{"compound": "ZrSi2", "space_group": "Cmcm", "system": "+1% biaxial strain in the (010) plane", "method": "vdW-DF-cx", "near-Fermi-level density of states (DOS, window half-width ≈ 0.2 eV) [states/eV per atom]": 0.249}
{"compound": "CrMn3P4", "space_group": "Pm", "method": "HSE", "near-Fermi-level density of states (DOS, window half-width ≈ 0.2 eV) [states/eV per atom]": 0.268, "spin polarisation of the electronic states near the Fermi level [%]": -8.18, "highest spin moment of any atom [μB]": 2.565}
{"compound": "Ti2Co2Ag", "space_group": "P4/mbm", "method": "GGA-PBEsol", "near-Fermi-level density of states (DOS, window half-width ≈ 0.2 eV) [states/eV per atom]": 0.664, "Voigt–Reuss–Hill shear modulus [GPa]": 73.16, "aggregate Young's modulus Y (VRH) [GPa]": 192.3, "elastic stiffness constant C11 [GPa]": 264.7, "elastic stiffness constant C12 [GPa]": 145.2, "elastic stiffness constant C13 [GPa]": 107.3}
{"compound": "Sc4AgNi2Cd", "space_group": "R-3m", "method": "r²SCAN", "near-Fermi-level density of states (DOS, window half-width ≈ 0.2 eV) [states/eV per atom]": 0.683, "Voigt–Reuss–Hill shear modulus [GPa]": 32.19, "aggregate Young's modulus Y (VRH) [GPa]": 86.92, "elastic stiffness constant C11 [GPa]": 140.9, "elastic stiffness constant C12 [GPa]": 76.75, "elastic stiffness constant C13 [GPa]": 72.66}